| formula | symmetry | system | method | result |
|---|---|---|---|---|
| NbV₃O₈ | Pmma | - | r2SCAN+U | formation energy from the elements -2.64 eV per atom |
| SrCu₂GeSe₄ | Ama2 | - | r²SCAN | bulk elastic modulus 47 GPa |
| BaTaSe₃ | P6₃/mmc | - | r²SCAN | net magnetization 0.00 Bohr magnetons per atom |
| Th₄C₃ | R3̄m | - | r2SCAN+rVV10 | volume 21.7 Å3/atom |
| naldrettite (Pd₂Sb) | - | - | r²SCAN | volume 17.6 Å3/atom |
| ordered In₀.₅Al₀.₅N | Pna2₁ | - | r²SCAN | largest squared coupling factor of the longitudinal thickness mode 4.3 %; maximum longitudinal piezoelectric strain coefficient 5.37 pC/N; maximum longitudinal piezoelectric constant e33 1.20 C/m2; max. clamped-film piezoelectric constant e31,f 0.99 C/m2; largest g33 over all crystal orientations 49.5 mV m/N; max. harvester FoM e31,f²/ε 9.6 GPa |
| Er2SiBr2 | P-3m1 | - | Boltzmann equation in r2SCAN+rVV10 | relative coherence contribution to the lattice thermal conductivity at 300 K (BTE, r2SCAN) 0.62 %; average relative linewidth ⟨Γ/ω⟩ at 300 K from the r2SCAN phonon Boltzmann equation 0.66 % |
| Fe₂NiB | Pnma | - | r2SCAN+DMFT at 600 K with a fixed double counting | relative resistivity variation (assumed scattering rate 1/τ → 0.1/τ) 7 %; paramagnetic DMFT electronic thermal conductivity at 600 K 12.1 W/m-K |
| Y2VO4(AsO4) | I-4m2 | - | r2SCAN+U | volume 13.2 Å3/atom |
| AcFe₄Al₈ | I4/mmm | - | r²SCAN | volume 15.7 Å3/atom |
| TlPt2Se3 | P-3m1 | - | Boltzmann equation in r2SCAN | proportion of the phonon thermal conductivity due to interband tunnelling at 300 K in r2SCAN 4.44 %; highest-to-lowest directional ratio of lattice thermal conductivity κl at 300 K obtained by solving the BTE with r2SCAN force constants 9.54; lattice contribution to the thermal conductivity along the least conducting axis at 300 K, calculated by solving the BTE with the r²SCAN functional 0.41 W/m-K; mean fractional phonon linewidth ⟨Γ/ω⟩ at T = 300 K from r²SCAN 1.3 %; isotropic average of the lattice thermal conductivity tensor at 300 K (Boltzmann transport, r2SCAN meta-GGA) 2.76 W/m-K |
| CuInAl₄S₈ | F4̄3m | - | r²SCAN | bulk elastic modulus 92 GPa |
| Ag₃SbSe₄ | Pmn2₁ | - | r2SCAN+rVV10 | calculated Eg 0.33 eV |
| RaZrO₃ | Pm3̄m | - | an independent-particle absorption spectrum (r2SCAN, shifted to HSE06's gap) | calculated absorption onset relative to the band gap 0.18 eV; birefringence Δn at 589 nm 0.000; 589 nm refractive index 2.10 |
| TaRhP | Pnma | - | r²SCAN | net magnetization 0.00 Bohr magnetons per atom |
| Y₆RuSe₅ | C2/m | (131) surface | r²SCAN | surface energy per unit area 0.69 J/m2 |
| Zn₃BeTe₄ | P4̄3m | - | Boltzmann equation in r2SCAN+rVV10 | relative coherence contribution to the lattice thermal conductivity at 300 K (BTE, r2SCAN) 0.91 %; highest-to-lowest directional ratio of lattice thermal conductivity κl at 300 K obtained by solving the BTE with r2SCAN force constants 1.00; lattice contribution to the thermal conductivity along the least conducting axis at 300 K, calculated by solving the BTE with the r²SCAN functional 16.46 W/m-K; average relative linewidth ⟨Γ/ω⟩ at 300 K from the r2SCAN phonon Boltzmann equation 0.67 %; isotropic average of the lattice thermal conductivity tensor at 300 K (Boltzmann transport, r2SCAN meta-GGA) 16.46 W/m-K |
| CdAsP | C2 | temperature: 300, mass of: As, mass: 165.7 | Boltzmann equation in r2SCAN+rVV10, with As's mass set to 165.7 | orientation-averaged phonon thermal conductivity at 300 K from the Boltzmann transport equation using r²SCAN and a modified mass for one element 3.77 W/m-K; lattice thermal conductivity along the most conductive direction at 300 K (BTE, r2SCAN, atomic mass of one element changed) 5.21 W/m-K; lattice thermal conductivity along the least conductive direction at 300 K (BTE, r2SCAN, one element's atomic mass modified) 2.99 W/m-K; r2SCAN-BTE phonon thermal conductivity anisotropy factor (highest/lowest direction) at 300 K after changing the atomic mass of one element 1.74; mean phonon thermal conductivity of the isotopically pure crystal at 300 K from the Boltzmann transport equation in r2SCAN, with the mass of one element altered 3.80 W/m-K; mean fractional linewidth ⟨Γ/ω⟩ at T = 300 K from the phonon BTE (r2SCAN, one element assigned a different mass) 1.40 % |
| GeSiO3 | R-3 | - | strained cells' levels (r2SCAN, without spin-orbit coupling) | hole deformation potential 4.3 eV |
| V₂Si₂O₇ | P1̄ | - | r2SCAN+rVV10 with the gap of HSE06, with independent particles | k (film, λ = 193 nm) 0.22; film RI at 193 nm 2.02 |
| In2GeSe | I-42d | - | Boltzmann equation in r2SCAN+rVV10 | relative coherence contribution to the lattice thermal conductivity at 300 K (BTE, r2SCAN) 1.69 %; highest-to-lowest directional ratio of lattice thermal conductivity κl at 300 K obtained by solving the BTE with r2SCAN force constants 1.06; lattice contribution to the thermal conductivity along the least conducting axis at 300 K, calculated by solving the BTE with the r²SCAN functional 6.15 W/m-K; average relative linewidth ⟨Γ/ω⟩ at 300 K from the r2SCAN phonon Boltzmann equation 1.58 %; r²SCAN+rVV10 κl,avg at T = 300 K 6.38 W/m-K |
| Ba₂WO₅ | Pnma | - | r²SCAN | lattice contribution to the thermal conductivity along a at 300 K (Boltzmann transport, r2SCAN functional) 1.16 W/m-K; lattice thermal conductivity along the b axis at 300 K (BTE, r2SCAN) 2.27 W/m-K; c-axis lattice thermal conductivity at 300 K from the Boltzmann transport equation with r2SCAN 1.05 W/m-K; Λ50 at 300 K (phonon BTE, r2SCAN) 4.9 nm; mean κ_lat at 300 K with no phonon–isotope scattering (r2SCAN phonon BTE) 1.50 W/m-K; 4-phonon to total scattering rate ratio for heat-carrying modes (phonon BTE, r2SCAN, 300 K) 10.0 % |
| Y2Os3B5 | C2 | (20-1) surface | r²SCAN | surface energy per unit area 2.20 J/m2 |
| BaLaNb₂O₆ | Cmmm | - | r²SCAN | formation energy from the elements -3.06 eV per atom |